Calculated properties

thermal ALD of Mo on Mo(110) from Mo(CH2CHCHCH2)3, then O2, doses: 10 Pa for 2 s then 100 Pa for 10 s, with 5 s purges
functional: a mean-field microkinetic model on optB88-vdW//rev-vdW-DF2 (worse than guessing on published processes)
remark: this model missed its lab check; depends on steps whose barriers are unknown; the precursor already loosens a ligand as it lands; the model has no sink for the precursor's carbon, so any that stays limits growth; saturation is unsure, as dense layers rebuild the surface; self-limited growth, with solid MoO2 favoured
net growth per cycle of molybdenum at a deposition temperature of 400 °C: 1.8 atoms/nm²